DFT results

rev-vdW-DF2 predicts that BH3 on Mo(110) with 6.2 preadsorbed Br atoms per nm² (lateral cell area: 1.12 nm²) has a minimum bond length from adsorbed-species boron to surface molybdenum of 2.28 Å, a minimum bond length from adsorbed-species hydrogen to surface molybdenum of 1.89 Å and a r_max(B–H), adsorbate-internal bonds of 1.30 Å.